Calculated properties

Within DFT-r2SCAN, In2Ga2AsSbP2 (space group Pm) (at 1 GPa) is found to have a volume of 25 Å³ per atom.